- a-SiO₂ with an OH site density of 4.1 sites/nm², benzoic acid adsorbed, lateral cell area: 1.45 nm²: r2SCAN+rVV10 (remark: not checked against measurements; one patch of a glass that a learned potential made; the slab has a lower form) adsorption energy for molecular (undissociated) adsorption, negative if favorable -1.45 eV